Compound & Case & Method & Remark & Result \\
\hline
substrate-free ZrO$_2$ film with a thickness of 4 cation layers, cut parallel to the (111) plane of the polar Pca21 crystal & polarization along c, 1 F⁻ adsorbed on the positive surface and 1 O replaced by F on the negative surface per 46 Å² cell & r2SCAN+rVV10 & not checked against measurements & spacing between cation layers 1 and 2 (counted from the polarization's positive face) 2.970 Å; spacing between cation layers 2 and 3 (counted from the polarization's positive face) 2.967 Å; spacing between cation layers 3 and 4 (counted from the polarization's positive face) 2.954 Å \\
bare Ru(0001) versus methylated amorphous SiO2 (a model of SiOCH), with 2.8 Si-CH3 and 1.4 OH per nm² & initial uptake of (1-ethyl-1,4-cyclohexadiene)(ethylbenzene)ruthenium after the inhibitor 3-hexyne (100 Pa; a layer with a one-molecule gap in each cell wherever it stays), precursor at 10 Pa & transition-state theory on r2SCAN+rVV10 (no better than guessing on published processes) & this method missed its lab check on sticking probabilities; first steps on ideal surfaces, not a film's selectivity; one patch of a glass that a learned potential made; the limits are for a further step that takes 1 s or no time; the slab may have a lower form; this approach missed its lab check on selectivity; uptake on Ru(0001) is rough; uptake on SiOCH may be too low & lower limit of log10 of the uptake rate on Ru(0001) over that on SiOCH (150 °C) -38.4; lower limit of log10 of the uptake rate on Ru(0001) over that on SiOCH (250 °C) -30.6; lower limit of log10 of the uptake rate on Ru(0001) over that on SiOCH (350 °C) -25.4; upper limit of log10 of the uptake rate on Ru(0001) over that on SiOCH (150 °C) -36.4; upper limit of log10 of the uptake rate on Ru(0001) over that on SiOCH (250 °C) -26.5; upper limit of log10 of the uptake rate on Ru(0001) over that on SiOCH (350 °C) -20.6 \\